Simulation summary

[PBE0] rhombohedral CuBiSe2 (#160) (remark: doubtful): calculated Eg (direct) = 1.289 eV